| Compound | Symmetry | Case | Method | Result |
|---|---|---|---|---|
| As2CoSi2Zn | R3m | - | GGA-PBEsol | formation energy from the elements 0.03 eV/atom |
| ordered CdTe0.75Se0.25 | P-43m | +1.5% isotropic strain within the (111) plane | DFT-LDA | unit-cell edge length a 6.360 Å; ρ_calc 5.887 g/cm3; mean NN distance 2.702 Å; shortest center-to-vertex distance in the Se coordination polyhedron 2.652 Å; largest Se–ligand distance in the first coordination shell 2.660 Å; strain perpendicular to the (111) plane -1.323 % |